Computed values

InPbTe (space group C2/m, #12); GGA-PBEsol; average DOS within approximately ±0.4 eV of the Fermi level 0.230 states/eV per atom